{"compound": "Au2AgCu2Zn2", "space_group": "C2/m, No. 12", "method": "DFT-r2SCAN", "bulk modulus [GPa]": 129}
{"compound": "MgYCu2", "space_group": "P6_3/mmc, No. 194", "method": "SevenNet-0 (machine-learned potential)", "volume [A^3/atom]": 18.9}
{"compound": "MnFe3S4", "space_group": "P-42m, No. 111", "system": "lattice fixed to that of MnFe3Se4", "method": "PBEsol+DMFT", "theoretical band gap [eV]": 0.00}
{"compound": "Zn3GaFeO6", "space_group": "R3m, No. 160", "method": "DFT-PBEsol", "magnetic moment per atom [μB/atom]": 0.24}
{"compound": "YOH", "space_group": "F-43m", "system": "on the lattice of LaOH", "method": "DFT-r2SCAN", "hole effective mass mh* harmonically averaged over directions [m₀]": 1.704}
{"compound": "Li4FeAs2", "space_group": "Immm, No. 71", "method": "HISS", "theoretical band gap [eV]": 0.00}
{"compound": "In3Al2As2Sb3", "space_group": "Cm, No. 8", "method": "DFT-r2SCAN", "enthalpy of formation [eV per atom]": -0.31}
{"compound": "palladium diphosphide (PdP2)", "space_group": "Pa-3, No. 205", "method": "DFT-PBEsol", "Hill shear modulus [GPa]": 94.03, "modulus of elasticity (Hill average) [GPa]": 236.2, "c11 [GPa]": 345.6, "c12 [GPa]": 68.89, "c44 [GPa]": 72.28}
{"compound": "CsClF2", "space_group": "P6_3/mmc, No. 194", "method": "DFT-r2SCAN", "enthalpy of formation [eV per atom]": -1.84}
{"compound": "Al4GeSb2Se", "space_group": "I-42m, No. 121", "method": "DFT-PBEsol", "enthalpy of formation [eV per atom]": -0.19}
{"compound": "BaSrZr2O6", "space_group": "Amm2, No. 38", "system": "ε_biax = -2% in the (100) plane", "method": "DFT-PBEsol", "theoretical direct band gap [eV]": 3.389}
{"compound": "MgCd3S2Se2", "space_group": "R3m, No. 160", "system": "ε_biax = +2% in the (0001) plane", "method": "rMGGAC", "theoretical direct band gap [eV]": 1.524}
{"compound": "Pb3CdSe4", "space_group": "P4/mmm, No. 123", "system": "ε_biax = -1% in the (100) plane", "method": "GFN1-xTB (tight binding)", "strain-induced change in total energy [meV atom⁻¹]": 1.902, "mean in-plane normal stress in the tension-positive convention [GPa]": -1.181}
{"compound": "CdTiVO4", "space_group": "Cm, No. 8", "method": "DFT-PBEsol", "magnetic moment per atom [μB/atom]": 0.31}
{"compound": "Ga2TeSe2", "space_group": "P1, No. 1", "method": "HSEsol", "theoretical band gap [eV]": 1.92}
{"compound": "YCo2NiGa4", "space_group": "R-3m, No. 166", "system": "ε_[0001] = -0.5%, uniaxial", "method": "DFT-PBEsol", "theoretical band gap [eV]": 0.00}
{"compound": "Sc2V2O7", "space_group": "C2/m", "system": "spins ferromagnetic", "method": "DFT-PBEsol", "max. atomic spin moment ms [μ_B]": 0.960}
{"compound": "V2WN3", "space_group": "P3, No. 143", "system": "ε_biax = +2% in the (0001) plane", "method": "DFT (LDA)", "density of states N(E) averaged over approximately EF ± 0.4 eV [states/eV per atom]": 0.664}
{"compound": "selenious anhydride (SeO2)", "space_group": "P2_12_12_1, No. 19", "system": "[100]–[001] shear strain: +2.4%", "method": "B1WC", "theoretical direct band gap [eV]": 4.768}
{"compound": "Nb2CrRh", "space_group": "P4/mmm, No. 123", "method": "DFT-PBEsol", "density of states N(E) averaged over approximately EF ± 0.2 eV [states/eV per atom]": 0.777, "⟨vF⟩ [10⁵ m/s]": 3.609}
{"compound": "Ag2CoAl3", "space_group": "P4/mmm, No. 123", "method": "DFT-r2SCAN", "polycrystalline transverse sound velocity [km/s]": 2.583, "Debye temperature from elastic wave velocities [K]": 354.0}
{"compound": "Ti6RuGa2", "space_group": "P-62m", "method": "MACE-MPA-0 (machine-learned potential)", "Hill shear modulus [GPa]": 41.60, "modulus of elasticity (Hill average) [GPa]": 111.6, "c11 [GPa]": 164.4, "c12 [GPa]": 95.28, "c13 [GPa]": 96.30, "c33 [GPa]": 148.6}
{"compound": "Mg2Zn2Se3Te", "space_group": "P3m1, No. 156", "system": "lattice fixed to that of Cd2Zn2Se3Te", "method": "DFT-PBEsol", "Hill shear modulus [GPa]": 18.45, "modulus of elasticity (Hill average) [GPa]": 48.62, "c11 [GPa]": 69.48, "c12 [GPa]": 32.02, "c13 [GPa]": 27.16}
{"compound": "Ag2IrCl6", "space_group": "R-3", "method": "r2SCAN+D3(BJ)", "a [Å]": 6.579, "lattice constant c [Å]": 16.08, "theoretical density [g/cm^3]": 5.128, "average nearest-neighbour interatomic distance [Å]": 2.410}
{"compound": "TiSeS", "space_group": "P-4m2, No. 115", "method": "rev-vdW-DF2", "bulk modulus [GPa]": 21}
{"compound": "Ga7AlTeSe7", "space_group": "P3m1, No. 156", "system": "pressure: 2 GPa", "method": "HSE06+D3", "theoretical direct band gap [eV]": 1.588}
{"compound": "Zr2FeAl3", "space_group": "R-3m, No. 166", "system": "noncollinear tetrahedral spin configuration", "method": "DFT (LDA)", "density of states N(E) averaged over approximately EF ± 0.4 eV [states/eV per atom]": 1.000, "max. atomic spin moment ms [μ_B]": 1.022}
{"compound": "Ti2CoCuAl4", "space_group": "R-3m, No. 166", "system": "ε_biax = -1% in the (11-20) plane", "method": "DFT-r2SCAN", "volume [A^3/atom]": 13.9}
{"compound": "NiAs-type PtSn", "space_group": "P6_3/mmc, No. 194", "method": "DFT-r2SCAN", "a [Å]": 4.142, "lattice constant c [Å]": 5.481, "theoretical density [g/cm^3]": 12.80, "average nearest-neighbour interatomic distance [Å]": 2.748, "d_min(Sn–first shell) [Å]": 2.756, "maximum distance from Sn to its first-shell neighbors [Å]": 2.756, "experiment": "a = 4.111, c = 5.446 Å (niggliite), density 13.18 g/cm³ (niggliite, nickeline group)"}
{"compound": "ferric antimonate (FeSbO4)", "space_group": "I4_1md, No. 109", "system": "ε_biax = +2.4% in the (001) plane", "method": "DFT-HSE06", "theoretical band gap [eV]": 2.85}
{"compound": "LiNbIrAl", "space_group": "P-42m", "system": "-1.6% biaxial strain in the (100) plane", "method": "r2SCAN+SOC", "density of states N(E) averaged over approximately EF ± 0.4 eV [states/eV per atom]": 0.181}
{"compound": "Mn2SeTe", "space_group": "P3m1, No. 156", "method": "DFT-HSE06", "remark": "not the ground state", "volume [A^3/atom]": 29.6}